Calculated properties

hexagonal GaN, vacancy–In complex (V_N–In_Ga), charge +3 by r2SCAN (remark: such values missed their lab check) → initial-state ΔE_B(N 1s) w.r.t. perfect crystal (avg. of 2 atoms at r = 2.5 Å from defect center, lower-valued of 2 site types at this r) 1.24 eV, initial-state N 1s core-level binding energy shift relative to the pristine crystal for an atom 2.5 Å from the defect center (higher value of 2 inequivalent site types at that distance) 1.30 eV, N 1s binding energy shift relative to defect-free bulk in the initial-state approximation (single atom 3.0 Å from the defect centre) 1.45 eV, N 1s core-electron binding energy shift ΔCEBE referenced to defect-free bulk (initial-state model, mean of 4 atoms at a distance of 3.4 Å from the defect centre) 1.44 eV, N 1s core-electron binding energy shift ΔCEBE referenced to defect-free bulk (initial-state model, mean of 2 atoms at a distance of 4.1 Å from the defect centre) 1.38 eV